First-principles data

With rev-vdW-DF2, we obtain for the band of the antisymmetric C-H stretch of CH3 bonded to N (mixed with the symmetric C-H stretch of CH3 bonded to C; 2 modes per cell) at the reacting site before the step O-Hf(NEtMe)(OH)2* + H2O → O-Hf(OH)3* + HNEtMe (earlier: Hf(NEtMe)4 binds at O-H and loses NEtMe as HNEtMe, then H2O replaces the grafted group's NEtMe with OH, releasing HNEtMe (twice)) on α-cristobalite SiO2(101) with 4.9 single silanols per nm² (1.6 nm² cell) (remark: such values missed their lab check in r2SCAN+rVV10) an intensity-weighted band centre (harmonic) of 2951 cm-1.

With r2SCAN+rVV10, we obtain for the reaction Al(CH3)* + F* + CH4(g) → Al(CH3)2* + HF(g) at a top Al atom (originally bonded to 6 F) on 6-coordinate surface site on α-AlF3(01-12) (1.92 nm² cell) (remark: not checked against measurements) an energy change on ligand uptake of 3.19 eV.